| Crystal | Symmetry | System | Method | Remark | Result |
|---|---|---|---|---|---|
| α-cristobalite SiO2(101) with 4.9 single silanols per nm² | - | band of the Si-O stretch of OH bonded to Si (2 modes per cell) at the reacting site after the step O-HfCl3* + NH3 → O-HfCl2(NH2)* + HCl (earlier: HfCl4 binds at O-H and loses Cl as HCl), 1.6 nm² cell | PBEsol | another conformer than in r2SCAN+rVV10; the product may have lower forms | ⟨d⟩ of the stretching bonds 1.619 Å |
| substitutionally Ta-doped Σ5 (310)[001] symmetric tilt GB in fcc Cu | - | 1 Ta per 0.20 nm² of GB, tension ⊥ GB, 0 K, fixed lateral cell, 40-site bicrystal, min. lateral size 3.6 Å, GB–GB distance 12 Å | r2SCAN | - | mean lateral stress at the peak normal stress (tension positive) 14.5 GPa; boundary shear stress at the highest normal stress 0.0 GPa |
| the reaction NiCp(NO)(g) + 1/3 Si3H8(g) → NiSi(s) + 2/3 CpH(g) + 1/6 CH2CHCCH(g) + CO(g) + NH3(g) | - | - | r²SCAN+rVV10//rev-vdW-DF2 | this method missed its lab check, putting depositions too far uphill | ΔE_rxn (electronic) -2.75 eV; thermodynamic driving force as ΔG of reaction at 200 °C, each gas at 1 bar -3.66 eV; thermodynamic driving force as ΔG of reaction at 300 °C, each gas at 1 bar -3.88 eV; thermodynamic driving force as ΔG of reaction at 400 °C, each gas at 1 bar -4.09 eV |
| antiferrodistortive TiSrO₃ | - | Mn_{Ti} center, M_tot = 3 μ_B at q = 0, M_tot = 4 μ_B at q = -1 | HSE06 | depends on the cell's size; may include a distortion of the host itself | transition level ε(−/0) measured from the VBM 2.11 eV; transition level ε(−/0) measured down from the CBM 1.24 eV |
| SiCO glass without hydrogen (carbon content 9 at.%, represented by Si₄₂C₁₀O₆₄) | - | reaction Si-O + CH3OH → Si-OCH3 + H-O of one molecule with one Si-O bond, for one 1.67 Å Si–O bond chosen for its low-energy transition state, attacked Si coordinated by 4 O, leaving O by 2 Si, Si–O–Si angle 133° | r²SCAN on r²SCAN+rVV10 geometries | the same calculation in r2SCAN+rVV10 missed its lab check on reaction energies; the glass is a bond-switching model | reaction energy ΔE referenced to the isolated molecule and the bare glass, negative if favorable -1.43 eV |
| clean (0001) surface of the β polymorph of Si₃N₄ | - | band of the N-C stretch of CH2 bonded to C and N (mixed with the N-C stretch of CH3 bonded to N; the highest in wavenumber of 4 such; one mode per cell) at the reacting site after the step Hf(NEtMe)4 → Hf(NEtMe)3* + NEtMe*, simulation cell of 1.5 nm² | PBEsol | not checked against measurements; the product may have lower forms | I_IR per cell (E ⊥ surface) 0.8 km/mol |
| reaction Ru(EtCp)(dmpd)* → Ru(CH3C(CH)CHC(CH2)CH3)(EtCp)* + H* on Ru(10-15) precovered with 5.9 O per nm² | - | 1.69 nm² cell, dmpd: 2,4-dimethylpentadienyl | rev-vdW-DF2 | the layer rearranges into a higher form than its reference, and a lower one may exist; the search may have missed a lower arrangement of the layer | d(C–H) at the transition state for the bond being cleaved 1.61 Å; imaginary frequency of the transition state (magnitude, rigid slab) 761 1/cm; net Bader charge of the adsorbate at the transition state 0.22 e; ΔZPE‡ (forward) -0.11 eV |
| cubic InAs | F4̄3m | (111)[112̄] shear test under a steady hydrostatic tensile preload of 2 GPa, otherwise free to deform, stress and strain zeroed after preloading | r2SCAN | on a coarse k-mesh that may miss the band edges | E_g at the highest stress reached with r2SCAN 0.00 eV |
| gaseous TaS | - | name: tantalum monosulfide | binary-encounter-Bethe (BEB) theory on G0W0 levels//ωB97X-D3(BJ) | not checked against measurements; a ground state's spin is unsure | electron-impact TICS at 50 eV 10.9 Å²; electron-impact TICS at 70 eV 10.7 Å²; electron-impact TICS at 100 eV 9.78 Å²; electron-impact TICS at 200 eV 7.19 Å²; electron-impact TICS at 500 eV 4.01 Å²; electron-impact TICS at 1000 eV 2.38 Å² |
| m-HfO₂ | - | Y_{Hf}–C_{O} center, charge 0, spin 1/2, on the O site with 3 Hf at a mean 2.08 Å, about C1 symmetry, nucleus: O with 3 Hf at 2.04 to 2.13 Å, 2.71 Å from the atom with the most spin | HSE06 | - | principal component of A(¹⁷O) with the smallest absolute value -5.00 MHz; intermediate-magnitude principal value of the ¹⁷O hyperfine tensor -5.33 MHz; largest-magnitude principal value of the ¹⁷O hyperfine tensor -18.1 MHz; core contribution to the ¹⁷O Fermi contact term 3.29 MHz |
| amorphous indium gallium zinc oxide with an atomic ratio of In:Ga:Zn = 2:1:3 | - | O atom (bonded to 1 In, 2 Ga and 1 Zn; 3.34 Å from the defect) at two interstitial H from a split H2 (charge 0; as one H on metal and a hydroxyl; the metals nearest to either H are Zn at 1.7 Å, Zn at 1.8 Å, Zn at 2.2 Å, In at 2.6 Å and In at 2.8 Å) | LAK on r²SCAN geometries | such values missed their lab check; a learned potential made the glass | ¹⁷O quadrupolar coupling constant C_Q 3.42 MHz |
| amorphous indium gallium tin oxide (In:Ga:Sn = 4:1:1 in atomic ratio) with interstitial hydrogen | - | mean across sites | HISS | a learned potential made the glass; leaves out levels buried in the valence band, so may be too shallow | occupied H single-particle level referenced to the conduction band edge, charge -1 -2.42 eV |